Relaxed structures from a DFT study of a Ga vacancy near the interface of pseudomorphic Al0.25Ga0.75N on GaN(0001)

They can include metastable forms and reference structures, such as a clean host or a free molecule. Learned potentials proposed many of the starting structures, and made any amorphous part.

A periodic cell (Al20Ga139N160, charge +4, net moment 1 μB), relaxed in r2SCAN:
319
Lattice="12.7344 0 0 0 11.0283 0 0 0 25.7721" pbc="T T T"
N 3.184 1.839 0.678
N 6.36 1.84 0.724
N 9.544 1.837 0.675
N 12.731 1.841 0.72
N 1.588 4.589 0.728
N 4.771 4.596 0.726
N 7.951 4.593 0.719
N 11.141 4.587 0.721
N 12.73 7.349 0.693
N 3.181 7.352 0.721
N 6.358 7.353 0.678
N 9.542 7.35 0.718
N 1.586 10.107 0.741
N 4.769 10.112 0.722
N 7.949 10.109 0.719
N 11.134 10.108 0.738
Ga 1.595 0.932 1.312
Ga 4.767 0.922 1.332
Ga 7.955 0.922 1.323
Ga 11.132 0.933 1.315
Ga 3.184 3.668 1.332
Ga 6.361 3.677 1.338
Ga 9.541 3.67 1.321
Ga 12.731 3.674 1.34
Ga 1.594 6.428 1.318
Ga 4.775 6.435 1.331
Ga 7.942 6.433 1.321
Ga 11.131 6.425 1.311
Ga 3.189 9.185 1.325
Ga 6.357 9.184 1.327
Ga 9.53 9.184 1.322
Ga 12.725 9.181 1.32
N 1.592 0.929 3.297
N 4.764 0.916 3.316
N 7.951 0.918 3.298
N 11.137 0.935 3.302
N 3.181 3.664 3.313
N 6.356 3.678 3.307
N 9.538 3.672 3.297
N 12.731 3.664 3.319
N 1.598 6.422 3.307
N 4.76 6.436 3.312
N 7.94 6.432 3.295
N 11.121 6.413 3.292
N 3.185 9.184 3.304
N 6.346 9.187 3.307
N 9.52 9.18 3.298
N 12.716 9.179 3.355
Ga 1.614 10.125 3.832
Ga 11.082 10.13 3.843
Ga 0.004 1.83 3.923
Ga 3.183 1.836 3.931
Ga 6.362 1.843 3.913
Ga 9.532 1.843 3.911
Ga 1.593 4.579 3.917
Ga 4.77 4.597 3.922
Ga 7.947 4.595 3.91
Ga 11.13 4.573 3.912
Ga 6.355 7.349 3.92
Ga 9.529 7.339 3.903
Ga 12.721 7.291 3.851
Ga 3.18 7.357 3.926
Ga 4.767 10.11 3.925
Ga 7.931 10.112 3.91
N 0.026 1.799 5.936
N 3.162 1.813 5.932
N 6.362 1.846 5.887
N 9.547 1.83 5.886
N 1.587 4.588 5.896
N 4.758 4.606 5.899
N 7.952 4.596 5.882
N 11.147 4.567 5.892
N 9.537 7.34 5.882
N 12.715 7.309 5.886
N 3.159 7.392 5.939
N 6.348 7.352 5.892
N 1.566 10.098 5.863
N 4.732 10.109 5.927
N 7.93 10.107 5.888
N 11.093 10.113 5.88
Ga 12.691 9.168 6.016
Ga 1.604 0.857 6.52
Ga 4.789 0.929 6.514
Ga 7.948 0.92 6.502
Ga 11.132 0.925 6.488
Ga 0.007 3.655 6.514
Ga 3.182 3.67 6.507
Ga 6.359 3.687 6.508
Ga 9.534 3.671 6.493
Ga 1.592 6.417 6.493
Ga 4.759 6.445 6.52
Ga 7.936 6.426 6.506
Ga 11.107 6.401 6.483
Ga 3.13 9.23 6.519
Ga 6.34 9.184 6.503
Ga 9.505 9.169 6.481
N 4.82 0.945 8.474
N 7.967 0.918 8.47
N 11.164 0.91 8.458
N 0.039 3.587 8.489
N 3.187 3.648 8.472
N 6.358 3.711 8.474
N 9.539 3.677 8.459
N 1.592 6.428 8.463
N 7.938 6.446 8.47
N 11.115 6.397 8.455
N 4.708 6.504 8.486
N 6.311 9.191 8.47
N 9.518 9.163 8.455
N 1.716 0.587 8.654
N 2.947 9.463 8.656
Ga 6.4 1.882 9.123
Ga 9.519 1.875 9.117
Ga 1.621 4.529 9.132
Ga 11.135 4.506 9.119
Ga 4.77 4.629 9.12
Ga 7.95 4.615 9.118
Ga 9.52 7.326 9.131
Ga 6.346 7.357 9.125
Ga 7.886 10.119 9.117
Ga 0.017 1.75 9.171
Ga 3.288 1.849 9.156
Ga 12.712 6.971 9.214
Ga 3.122 7.387 9.172
Ga 4.817 10.19 9.158
Ga 10.805 10.275 9.213
N 1.944 10.317 9.261
N 1.734 10.196 10.69
N 0.018 7.359 11.039
N 11.161 10.125 11.043
N 0.024 1.836 11.079
N 9.578 1.844 11.053
N 3.234 1.87 11.07
N 6.398 1.856 11.066
N 1.609 4.612 11.066
N 4.788 4.62 11.063
N 7.98 4.607 11.063
N 11.162 4.602 11.057
N 3.19 7.37 11.08
N 6.38 7.367 11.063
N 9.562 7.353 11.064
N 4.825 10.144 11.075
N 7.982 10.12 11.057
Ga 0.011 9.196 11.619
Ga 7.979 0.934 11.731
Ga 1.644 0.988 11.688
Ga 0.017 3.695 11.724
Ga 3.215 3.71 11.741
Ga 6.385 3.695 11.717
Ga 9.557 3.686 11.731
Ga 4.805 6.444 11.733
Ga 7.959 6.435 11.731
Ga 11.119 6.425 11.746
Ga 3.264 9.2 11.675
Ga 6.402 9.191 11.739
Ga 9.537 9.171 11.736
Ga 4.823 0.95 11.751
Ga 11.156 0.959 11.753
Ga 1.63 6.431 11.755
N 1.646 0.933 13.616
N 0.018 3.684 13.643
N 6.381 3.692 13.645
N 0.044 9.18 13.558
N 3.188 9.216 13.591
N 9.572 9.2 13.645
N 8.009 0.948 13.667
N 11.129 0.947 13.668
N 4.768 0.953 13.675
N 3.197 3.655 13.671
N 9.568 3.652 13.667
N 1.575 6.462 13.668
N 4.818 6.468 13.668
N 7.943 6.463 13.669
N 11.191 6.464 13.664
N 6.386 9.167 13.671
Ga 0.022 1.847 14.3
Al 3.206 1.85 14.285
Ga 6.391 1.858 14.315
Al 9.563 1.852 14.298
Ga 1.606 4.601 14.317
Ga 4.793 4.609 14.314
Ga 7.972 4.606 14.311
Ga 11.159 4.601 14.313
Al 0.019 7.371 14.268
Ga 3.201 7.372 14.298
Al 6.383 7.363 14.297
Ga 9.56 7.36 14.315
Ga 1.614 10.123 14.29
Ga 4.794 10.126 14.301
Ga 7.975 10.126 14.315
Ga 11.167 10.119 14.287
N 0.012 7.375 16.145
N 3.191 1.846 16.161
N 9.566 1.848 16.173
N 0.018 1.881 16.233
N 6.38 1.884 16.249
N 1.571 4.591 16.247
N 4.817 4.588 16.248
N 7.941 4.587 16.248
N 11.188 4.589 16.245
N 3.194 7.405 16.232
N 6.379 7.362 16.173
N 9.564 7.397 16.246
N 1.633 10.101 16.221
N 4.752 10.099 16.235
N 8.004 10.102 16.247
N 11.133 10.096 16.222
Ga 1.612 0.931 16.866
Ga 4.779 0.933 16.863
Ga 7.979 0.933 16.872
Ga 11.151 0.93 16.861
Al 0.012 3.685 16.861
Ga 3.195 3.678 16.867
Al 6.379 3.687 16.864
Ga 9.563 3.679 16.871
Ga 4.792 6.449 16.866
Ga 7.963 6.445 16.871
Ga 1.595 6.454 16.859
Ga 11.165 6.45 16.863
Ga 0.014 9.194 16.866
Al 3.194 9.202 16.857
Ga 6.378 9.191 16.866
Al 9.566 9.2 16.857
N 0.008 3.681 18.741
N 6.374 3.685 18.745
N 3.188 9.199 18.738
N 9.562 9.199 18.739
N 1.632 0.943 18.808
N 4.749 0.945 18.807
N 8 0.946 18.814
N 11.12 0.943 18.805
N 3.19 3.644 18.81
N 9.56 3.646 18.813
N 1.565 6.462 18.804
N 4.813 6.461 18.81
N 7.935 6.46 18.814
N 11.187 6.461 18.807
N 0.009 9.16 18.807
N 6.374 9.161 18.81
Al 3.191 1.845 19.421
Al 9.56 1.844 19.421
Ga 0.008 1.851 19.424
Ga 6.374 1.853 19.424
Ga 1.593 4.6 19.421
Ga 4.788 4.599 19.424
Ga 7.96 4.599 19.426
Ga 11.157 4.6 19.423
Al 0.008 7.36 19.422
Ga 3.189 7.368 19.424
Al 6.373 7.36 19.421
Ga 9.56 7.367 19.423
Ga 1.605 10.113 19.427
Ga 4.776 10.113 19.423
Ga 7.973 10.113 19.423
Ga 11.145 10.113 19.425
N 3.186 1.842 21.308
N 9.556 1.841 21.308
N 0.004 7.358 21.309
N 6.37 7.357 21.306
N 0.004 1.879 21.378
N 6.37 1.88 21.377
N 1.563 4.582 21.375
N 4.811 4.581 21.377
N 7.929 4.58 21.378
N 11.18 4.582 21.377
N 3.185 7.395 21.378
N 9.556 7.395 21.378
N 1.627 10.095 21.38
N 4.744 10.095 21.377
N 7.996 10.094 21.377
N 11.115 10.094 21.379
Ga 1.602 0.927 21.981
Ga 4.772 0.927 21.977
Ga 7.968 0.927 21.977
Ga 11.139 0.927 21.98
Al 0.004 3.681 21.978
Ga 3.187 3.674 21.977
Al 6.369 3.68 21.98
Ga 9.554 3.673 21.977
Ga 1.588 6.441 21.98
Ga 4.785 6.441 21.977
Ga 7.954 6.441 21.977
Ga 11.153 6.441 21.979
Ga 0.003 9.187 21.983
Al 3.186 9.195 21.982
Ga 6.369 9.187 21.976
Al 9.554 9.195 21.981
N 1.627 0.939 23.945
N 4.74 0.941 23.939
N 7.991 0.942 23.939
N 11.107 0.94 23.943
N 3.183 3.638 23.94
N 9.55 3.638 23.938
N 0.001 3.678 23.875
N 6.364 3.678 23.877
N 1.556 6.454 23.945
N 4.809 6.455 23.939
N 7.921 6.455 23.938
N 11.177 6.454 23.944
N 3.181 9.193 23.881
N 6.364 9.152 23.938
N 9.55 9.193 23.88
N 12.733 9.151 23.949
Ga -0.001 1.845 24.524
Al 3.186 1.841 24.539
Ga 6.365 1.845 24.529
Al 9.547 1.84 24.537
Ga 1.589 4.592 24.529
Ga 4.777 4.596 24.53
Ga 7.953 4.595 24.526
Ga 11.145 4.591 24.525
Al -0.001 7.352 24.544
Ga 3.185 7.356 24.525
Al 6.364 7.354 24.539
Ga 9.547 7.356 24.523
Ga 1.594 10.109 24.532
Ga 4.773 10.112 24.526
Ga 7.957 10.11 24.525
Ga 11.137 10.109 24.531

A periodic cell (Al20Ga139N160, charge +4, net moment 1 μB), relaxed in HSE06:
319
Lattice="12.7344 0 0 0 11.0283 0 0 0 25.7721" pbc="T T T"
N 0.004 1.848 0.718
N 3.193 1.849 0.671
N 6.382 1.849 0.713
N 9.563 1.844 0.675
N 1.597 4.601 0.716
N 4.788 4.599 0.713
N 7.969 4.601 0.716
N 11.152 4.604 0.719
N 0.006 7.359 0.675
N 3.191 7.362 0.737
N 6.381 7.358 0.671
N 9.562 7.364 0.722
N 1.605 10.114 0.738
N 4.784 10.113 0.734
N 7.978 10.116 0.718
N 11.15 10.115 0.718
Ga 1.603 0.941 1.306
Ga 4.786 0.94 1.303
Ga 7.977 0.929 1.319
Ga 11.145 0.925 1.324
Ga 0.004 3.685 1.329
Ga 3.193 3.684 1.312
Ga 6.381 3.684 1.328
Ga 9.561 3.677 1.32
Ga 1.585 6.438 1.313
Ga 4.799 6.437 1.307
Ga 7.97 6.441 1.318
Ga 11.154 6.442 1.326
Ga 0 9.188 1.313
Ga 3.195 9.197 1.335
Ga 6.392 9.188 1.308
Ga 9.566 9.198 1.34
N 1.605 0.946 3.288
N 4.796 0.944 3.281
N 7.98 0.926 3.294
N 11.153 0.916 3.304
N 0.007 3.687 3.298
N 3.197 3.69 3.287
N 6.386 3.687 3.297
N 9.566 3.679 3.293
N 1.587 6.435 3.299
N 4.803 6.435 3.287
N 7.976 6.442 3.292
N 11.162 6.446 3.306
N 0.007 9.191 3.297
N 6.404 9.191 3.289
N 9.579 9.199 3.316
N 3.202 9.199 3.37
Ga 3.198 7.307 3.847
Ga 1.566 10.146 3.842
Ga 4.845 10.145 3.84
Ga 9.568 1.846 3.914
Ga 3.205 1.858 3.888
Ga 6.398 1.854 3.899
Ga 12.733 1.855 3.897
Ga 1.599 4.591 3.902
Ga 4.795 4.595 3.899
Ga 7.98 4.605 3.904
Ga 11.15 4.605 3.907
Ga 0.007 7.363 3.925
Ga 6.393 7.355 3.904
Ga 9.565 7.359 3.913
Ga 7.993 10.121 3.909
Ga 11.164 10.114 3.932
N 0.007 1.847 5.871
N 6.393 1.846 5.877
N 9.575 1.84 5.889
N 3.213 1.854 5.863
N 1.603 4.596 5.883
N 4.792 4.606 5.879
N 7.978 4.605 5.877
N 11.155 4.609 5.883
N 3.195 7.337 5.887
N 0.023 7.381 5.929
N 6.384 7.36 5.882
N 9.566 7.362 5.888
N 1.611 10.141 5.886
N 4.827 10.132 5.877
N 7.997 10.115 5.89
N 11.209 10.1 5.943
Ga 3.217 9.201 6.01
Ga 1.613 0.958 6.441
Ga 7.983 0.927 6.498
Ga 11.16 0.925 6.509
Ga 4.801 0.95 6.469
Ga 0 3.682 6.489
Ga 3.202 3.69 6.487
Ga 6.392 3.688 6.482
Ga 9.563 3.682 6.497
Ga 1.592 6.42 6.487
Ga 4.808 6.434 6.479
Ga 7.98 6.436 6.501
Ga 11.146 6.44 6.498
Ga 0.075 9.205 6.541
Ga 6.415 9.188 6.479
Ga 9.588 9.19 6.51
N 4.789 0.944 8.45
N 1.596 1.181 8.38
N 7.967 0.915 8.47
N 11.148 0.906 8.484
N 3.202 3.693 8.467
N 6.387 3.693 8.456
N 9.548 3.676 8.465
N 12.712 3.679 8.467
N 1.572 6.401 8.465
N 7.961 6.446 8.47
N 11.137 6.442 8.469
N 4.785 6.452 8.457
N 6.395 9.185 8.456
N 9.613 9.187 8.485
N 0.183 9.239 8.688
Ga 9.549 1.848 9.112
Ga 3.228 1.867 9.114
Ga 6.422 1.887 9.108
Ga 12.681 1.856 9.118
Ga 1.572 4.524 9.109
Ga 4.812 4.568 9.105
Ga 7.975 4.611 9.111
Ga 11.115 4.592 9.108
Ga 6.387 7.35 9.124
Ga 9.546 7.351 9.125
Ga 8.034 10.118 9.111
Ga 3.169 6.989 9.217
Ga 12.712 7.231 9.168
Ga 11.138 10.147 9.186
Ga 5.11 10.305 9.206
N 1.38 9.491 9.331
N 1.415 9.679 10.581
N 4.747 10.116 11.035
N 3.182 1.838 11.053
N 6.347 1.83 11.056
N 9.531 1.832 11.061
N 12.698 1.829 11.065
N 1.579 4.578 11.062
N 4.774 4.597 11.054
N 7.946 4.594 11.062
N 11.105 4.583 11.059
N 3.171 7.302 11.064
N 9.525 7.348 11.073
N 12.689 7.284 11.08
N 6.351 7.352 11.061
N 7.919 10.11 11.057
N 11.075 10.12 11.105
Ga 3.195 9.142 11.618
Ga 7.945 0.918 11.727
Ga 3.196 3.719 11.732
Ga 6.369 3.672 11.717
Ga 9.52 3.662 11.729
Ga 12.685 3.712 11.722
Ga 7.943 6.421 11.73
Ga 11.077 6.397 11.746
Ga 12.565 9.103 11.719
Ga 6.371 9.164 11.744
Ga 9.488 9.176 11.735
Ga 4.77 0.943 11.752
Ga 11.093 0.923 11.758
Ga 1.571 1.242 11.813
Ga 1.545 6.398 11.761
Ga 4.807 6.412 11.75
N 3.135 9.203 13.539
N 6.347 3.675 13.645
N 12.716 3.674 13.646
N 12.715 9.155 13.629
N 1.603 0.942 13.661
N 4.727 0.936 13.67
N 7.968 0.934 13.668
N 11.091 0.938 13.685
N 3.168 3.639 13.665
N 9.531 3.639 13.672
N 1.541 6.444 13.677
N 7.905 6.449 13.671
N 11.147 6.446 13.678
N 4.785 6.453 13.673
N 6.336 9.156 13.667
N 9.521 9.187 13.658
Al 3.188 1.847 14.313
Ga 6.359 1.844 14.318
Al 9.523 1.842 14.303
Ga 12.686 1.851 14.337
Ga 1.572 4.586 14.324
Ga 4.767 4.593 14.321
Ga 7.939 4.594 14.315
Ga 11.117 4.591 14.322
Al 12.708 7.343 14.295
Ga 3.161 7.359 14.292
Al 6.352 7.351 14.302
Ga 9.523 7.35 14.322
Ga 1.566 10.097 14.286
Ga 4.742 10.106 14.291
Ga 7.936 10.113 14.321
Ga 11.107 10.109 14.314
N 3.167 1.84 16.176
N 9.534 1.839 16.179
N 6.35 1.874 16.25
N 3.167 7.4 16.225
N 6.351 7.354 16.175
N 12.719 7.358 16.167
N 1.607 10.094 16.216
N 4.718 10.09 16.225
N 11.098 10.091 16.245
N 12.721 1.874 16.256
N 1.548 4.579 16.252
N 4.789 4.581 16.251
N 7.913 4.578 16.251
N 11.16 4.577 16.254
N 9.534 7.387 16.254
N 7.969 10.094 16.252
Ga 1.586 0.922 16.872
Ga 4.754 0.921 16.87
Ga 7.951 0.925 16.877
Ga 11.115 0.923 16.877
Ga 3.17 3.672 16.88
Al 6.353 3.678 16.869
Ga 9.534 3.669 16.876
Al 12.72 3.681 16.874
Ga 1.57 6.445 16.866
Ga 4.767 6.444 16.867
Ga 7.935 6.438 16.875
Ga 11.135 6.44 16.873
Al 3.165 9.194 16.859
Ga 6.347 9.182 16.868
Al 9.533 9.19 16.867
Ga 12.719 9.183 16.869
N 6.356 3.679 18.748
N 3.171 9.195 18.738
N 9.541 9.194 18.746
N 1.615 0.938 18.811
N 4.733 0.938 18.81
N 7.981 0.941 18.817
N 11.101 0.94 18.815
N 3.174 3.641 18.817
N 9.541 3.642 18.817
N 12.726 3.679 18.75
N 1.552 6.457 18.807
N 4.795 6.457 18.809
N 7.916 6.455 18.816
N 11.167 6.456 18.814
N 6.353 9.158 18.81
N 12.727 9.158 18.809
Al 3.175 1.839 19.425
Ga 6.357 1.849 19.428
Al 9.542 1.842 19.426
Ga 12.726 1.849 19.429
Ga 1.576 4.596 19.428
Ga 4.774 4.596 19.428
Ga 7.943 4.594 19.429
Ga 11.14 4.595 19.429
Ga 3.174 7.366 19.427
Al 6.357 7.356 19.424
Ga 9.542 7.364 19.427
Al 12.727 7.356 19.424
Ga 1.59 10.107 19.431
Ga 4.757 10.107 19.429
Ga 7.955 10.108 19.427
Ga 11.127 10.107 19.428
N 3.18 1.841 21.31
N 9.548 1.842 21.31
N 6.363 7.358 21.309
N 12.733 7.358 21.309
N 6.363 1.879 21.379
N 12.733 1.879 21.379
N 1.557 4.583 21.379
N 4.804 4.583 21.378
N 7.924 4.581 21.379
N 11.172 4.582 21.379
N 3.18 7.396 21.379
N 9.548 7.394 21.377
N 1.622 10.095 21.381
N 4.739 10.094 21.38
N 7.987 10.094 21.378
N 11.109 10.094 21.378
Ga 1.596 0.927 21.982
Ga 4.765 0.927 21.981
Ga 7.965 0.928 21.978
Ga 11.132 0.928 21.979
Ga 3.181 3.673 21.977
Al 6.365 3.681 21.979
Ga 9.548 3.672 21.98
Al 12.731 3.681 21.98
Ga 1.582 6.444 21.981
Ga 4.78 6.444 21.98
Ga 7.949 6.442 21.978
Ga 11.147 6.443 21.979
Al 3.181 9.195 21.985
Ga 6.365 9.187 21.981
Al 9.549 9.194 21.98
Ga 12.732 9.186 21.982
N 1.628 0.943 23.943
N 4.745 0.943 23.942
N 7.998 0.944 23.936
N 11.111 0.944 23.937
N 3.186 3.643 23.936
N 9.555 3.642 23.938
N 0.002 3.682 23.875
N 6.371 3.682 23.873
N 1.562 6.46 23.942
N 4.811 6.46 23.942
N 7.93 6.459 23.937
N 11.18 6.46 23.937
N 0.005 9.158 23.943
N 3.187 9.196 23.884
N 6.37 9.158 23.942
N 9.555 9.195 23.874
Ga 0 1.849 24.525
Al 3.188 1.846 24.534
Ga 6.375 1.85 24.522
Al 9.556 1.844 24.538
Ga 1.59 4.598 24.523
Ga 4.784 4.597 24.521
Ga 7.96 4.599 24.524
Ga 11.149 4.6 24.526
Al 0.002 7.357 24.537
Ga 3.187 7.362 24.532
Al 6.374 7.357 24.535
Ga 9.556 7.364 24.528
Ga 1.599 10.112 24.532
Ga 4.776 10.112 24.53
Ga 7.971 10.114 24.525
Ga 11.141 10.114 24.525

A periodic cell (Al20Ga139N160, charge +4, net moment 1 μB), relaxed in HSE06:
319
Lattice="12.7344 0 0 0 11.0283 0 0 0 25.7721" pbc="T T T"
N 0.001 1.841 0.722
N 3.188 1.84 0.675
N 6.376 1.839 0.719
N 9.559 1.838 0.679
N 1.593 4.588 0.727
N 4.782 4.586 0.72
N 7.965 4.593 0.718
N 11.152 4.595 0.725
N 0.004 7.35 0.676
N 6.378 7.348 0.672
N 3.189 7.351 0.742
N 9.562 7.355 0.723
N 1.603 10.106 0.743
N 4.781 10.107 0.74
N 7.975 10.108 0.718
N 11.147 10.111 0.721
Ga 1.599 0.933 1.309
Ga 4.778 0.934 1.311
Ga 7.973 0.921 1.32
Ga 11.143 0.921 1.329
Ga 0.001 3.673 1.342
Ga 3.189 3.669 1.325
Ga 6.378 3.675 1.332
Ga 9.558 3.671 1.323
Ga 1.581 6.427 1.315
Ga 4.799 6.424 1.307
Ga 7.968 6.433 1.319
Ga 11.153 6.434 1.329
Ga 3.195 9.186 1.334
Ga 6.39 9.178 1.306
Ga 9.562 9.189 1.338
Ga 12.729 9.179 1.309
N 1.596 0.931 3.295
N 4.78 0.937 3.299
N 7.973 0.917 3.297
N 11.152 0.915 3.315
N 0.003 3.666 3.321
N 3.188 3.662 3.312
N 6.382 3.674 3.304
N 9.564 3.675 3.299
N 1.581 6.42 3.304
N 4.804 6.411 3.29
N 7.976 6.432 3.295
N 11.163 6.436 3.312
N 6.402 9.177 3.288
N 9.573 9.188 3.315
N 12.733 9.181 3.294
N 3.204 9.18 3.378
Ga 3.199 7.28 3.84
Ga 1.563 10.129 3.826
Ga 4.848 10.134 3.838
Ga 0.002 1.835 3.925
Ga 3.182 1.831 3.925
Ga 6.389 1.842 3.906
Ga 9.558 1.843 3.916
Ga 1.594 4.578 3.916
Ga 4.788 4.572 3.91
Ga 7.975 4.596 3.909
Ga 11.148 4.597 3.921
Ga 6.391 7.34 3.905
Ga 9.565 7.348 3.916
Ga 0.005 7.358 3.929
Ga 7.989 10.111 3.909
Ga 11.153 10.11 3.924
N 0.024 1.812 5.931
N 3.159 1.798 5.939
N 6.372 1.83 5.884
N 9.558 1.846 5.889
N 1.599 4.587 5.898
N 4.772 4.567 5.893
N 7.969 4.596 5.882
N 11.162 4.606 5.9
N 3.205 7.307 5.878
N 6.382 7.34 5.884
N 0.029 7.394 5.943
N 9.573 7.351 5.891
N 1.617 10.099 5.857
N 4.829 10.114 5.874
N 7.99 10.107 5.888
N 11.19 10.108 5.928
Ga 3.229 9.167 5.963
Ga 1.581 0.855 6.515
Ga 4.789 0.923 6.486
Ga 7.971 0.92 6.5
Ga 11.132 0.929 6.515
Ga 0.003 3.669 6.506
Ga 3.179 3.654 6.513
Ga 6.386 3.671 6.491
Ga 9.56 3.688 6.508
Ga 1.597 6.418 6.492
Ga 4.811 6.402 6.481
Ga 7.984 6.427 6.505
Ga 11.161 6.445 6.52
Ga 0.058 9.232 6.516
Ga 6.414 9.17 6.479
Ga 9.581 9.183 6.502
N 4.759 0.909 8.459
N 7.951 0.918 8.471
N 11.1 0.944 8.476
N 3.146 3.585 8.489
N 12.732 3.645 8.476
N 6.382 3.678 8.461
N 9.562 3.712 8.473
N 1.596 6.426 8.465
N 4.802 6.397 8.456
N 7.983 6.447 8.471
N 11.213 6.505 8.488
N 6.403 9.165 8.454
N 9.611 9.191 8.473
N 1.465 0.576 8.663
N 0.247 9.473 8.664
Ga 6.403 1.877 9.118
Ga 9.52 1.883 9.12
Ga 1.564 4.525 9.13
Ga 4.785 4.504 9.117
Ga 7.973 4.617 9.118
Ga 11.148 4.629 9.12
Ga 6.399 7.328 9.128
Ga 9.575 7.357 9.127
Ga 8.035 10.117 9.114
Ga 3.171 1.749 9.169
Ga 12.63 1.846 9.16
Ga 3.207 6.949 9.227
Ga 0.066 7.388 9.172
Ga 11.106 10.19 9.159
Ga 5.136 10.286 9.221
N 1.217 10.331 9.273
N 1.448 10.198 10.679
N 3.168 7.354 11.046
N 4.764 10.125 11.043
N 3.161 1.838 11.074
N 6.341 1.841 11.058
N 9.521 1.859 11.062
N 12.685 1.867 11.077
N 1.58 4.612 11.066
N 4.752 4.603 11.056
N 7.944 4.608 11.064
N 11.126 4.621 11.063
N 6.356 7.357 11.06
N 9.54 7.365 11.069
N 12.731 7.374 11.077
N 7.932 10.121 11.057
N 11.1 10.145 11.077
Ga 3.175 9.197 11.603
Ga 7.943 0.934 11.731
Ga 1.544 0.99 11.688
Ga 3.168 3.693 11.735
Ga 6.362 3.688 11.719
Ga 9.533 3.693 11.729
Ga 12.703 3.711 11.73
Ga 4.804 6.425 11.749
Ga 7.957 6.436 11.731
Ga 11.117 6.445 11.734
Ga 6.382 9.17 11.749
Ga 9.517 9.194 11.728
Ga 12.653 9.198 11.688
Ga 4.76 0.96 11.755
Ga 11.092 0.951 11.752
Ga 1.552 6.431 11.758
N 3.136 9.219 13.53
N 1.598 0.933 13.615
N 6.348 3.688 13.644
N 12.72 3.691 13.65
N 9.531 9.203 13.65
N 12.728 9.181 13.615
N 4.728 0.947 13.669
N 7.969 0.948 13.668
N 11.09 0.953 13.678
N 3.165 3.65 13.666
N 9.536 3.657 13.67
N 1.548 6.462 13.671
N 4.787 6.464 13.668
N 7.913 6.463 13.669
N 11.16 6.467 13.668
N 6.344 9.165 13.669
Al 3.162 1.846 14.282
Ga 6.356 1.855 14.316
Al 9.528 1.857 14.299
Ga 12.712 1.853 14.304
Ga 1.575 4.601 14.319
Ga 4.761 4.599 14.316
Ga 7.943 4.606 14.312
Ga 11.126 4.609 14.315
Ga 3.164 7.377 14.286
Al 6.357 7.36 14.3
Ga 9.534 7.365 14.315
Al 12.717 7.37 14.283
Ga 1.571 10.123 14.29
Ga 4.745 10.117 14.285
Ga 7.944 10.125 14.318
Ga 11.12 10.125 14.304
N 3.163 1.845 16.159
N 9.536 1.849 16.176
N 6.35 1.882 16.249
N 12.726 1.881 16.238
N 1.55 4.591 16.249
N 4.79 4.588 16.248
N 7.914 4.587 16.249
N 11.161 4.589 16.25
N 3.171 7.409 16.221
N 6.354 7.361 16.174
N 9.538 7.397 16.249
N 12.723 7.371 16.16
N 1.611 10.101 16.221
N 4.721 10.096 16.221
N 7.973 10.102 16.25
N 11.103 10.1 16.238
Ga 1.586 0.932 16.866
Ga 4.749 0.93 16.859
Ga 7.953 0.934 16.873
Ga 11.122 0.934 16.865
Ga 3.17 3.674 16.868
Al 6.354 3.686 16.865
Ga 9.538 3.679 16.871
Al 12.722 3.686 16.862
Ga 7.939 6.446 16.871
Ga 1.572 6.454 16.86
Ga 4.768 6.451 16.864
Ga 11.14 6.45 16.867
Al 3.168 9.202 16.858
Ga 6.35 9.191 16.864
Al 9.538 9.199 16.862
Ga 12.723 9.193 16.866
N 6.357 3.684 18.746
N 12.727 3.682 18.743
N 3.173 9.198 18.738
N 9.543 9.199 18.743
N 1.615 0.942 18.808
N 4.732 0.942 18.805
N 7.982 0.946 18.815
N 11.103 0.945 18.809
N 3.175 3.644 18.811
N 9.543 3.647 18.814
N 1.553 6.462 18.805
N 4.795 6.461 18.808
N 7.918 6.46 18.815
N 11.17 6.461 18.811
N 6.355 9.162 18.808
N 12.728 9.162 18.808
Al 3.175 1.843 19.421
Al 9.543 1.846 19.422
Ga 6.357 1.853 19.423
Ga 12.727 1.853 19.424
Ga 1.577 4.599 19.421
Ga 4.773 4.599 19.423
Ga 7.944 4.598 19.426
Ga 11.143 4.599 19.424
Ga 3.175 7.369 19.425
Al 6.358 7.36 19.421
Ga 9.544 7.368 19.423
Al 12.729 7.361 19.422
Ga 1.591 10.112 19.427
Ga 4.758 10.112 19.425
Ga 7.957 10.112 19.423
Ga 11.128 10.113 19.424
N 3.18 1.841 21.309
N 9.548 1.843 21.308
N 6.362 7.357 21.309
N 12.733 7.358 21.31
N 6.362 1.879 21.378
N 12.732 1.879 21.378
N 1.556 4.583 21.376
N 4.803 4.582 21.378
N 7.924 4.581 21.379
N 11.172 4.582 21.377
N 3.18 7.395 21.38
N 9.548 7.394 21.377
N 1.622 10.095 21.381
N 4.738 10.095 21.38
N 7.987 10.095 21.378
N 11.109 10.095 21.378
Ga 1.596 0.927 21.98
Ga 4.765 0.927 21.979
Ga 7.964 0.928 21.976
Ga 11.132 0.928 21.977
Ga 3.179 3.672 21.975
Al 6.364 3.68 21.977
Ga 9.549 3.672 21.977
Al 12.731 3.681 21.978
Ga 1.582 6.442 21.98
Ga 4.779 6.442 21.979
Ga 7.95 6.442 21.976
Ga 11.147 6.441 21.976
Al 3.181 9.194 21.984
Ga 6.364 9.186 21.978
Al 9.549 9.194 21.977
Ga 12.732 9.186 21.98
N 1.626 0.939 23.946
N 4.743 0.939 23.944
N 7.996 0.942 23.938
N 11.11 0.941 23.938
N 3.183 3.638 23.938
N 9.554 3.639 23.94
N 0.001 3.678 23.877
N 6.369 3.678 23.875
N 1.561 6.453 23.945
N 4.809 6.454 23.944
N 7.929 6.455 23.938
N 11.179 6.455 23.938
N 0.003 9.154 23.945
N 3.185 9.191 23.887
N 6.368 9.154 23.943
N 9.554 9.192 23.875
Al 3.185 1.841 24.535
Ga 6.372 1.845 24.523
Al 9.554 1.841 24.539
Ga 12.732 1.846 24.526
Ga 1.589 4.591 24.528
Ga 4.781 4.59 24.523
Ga 7.958 4.595 24.524
Ga 11.148 4.596 24.528
Al 0 7.352 24.536
Ga 3.185 7.356 24.531
Al 6.372 7.352 24.533
Ga 9.555 7.359 24.526
Ga 1.598 10.108 24.532
Ga 4.775 10.109 24.53
Ga 7.969 10.11 24.523
Ga 11.139 10.111 24.525
